First-principles data

HSE06 (relaxed in HSE06) run on one F atom replacing one O atom in amorphous Ga-Zn oxide (Ga:Zn atomic ratio 1:5), O site with d(O–Ga) = 1.80 Å and d(O–Zn) = 1.89, 1.98 Å in the defect-free cell (remark: a learned potential made the glass; not checked against measurements; one site in one model) finished: Fermi level, counted upwards from the conduction band minimum, at which the ion takes two electrons and parts into a neutral O vacancy and a distant ion (charge +1) = 0.34 eV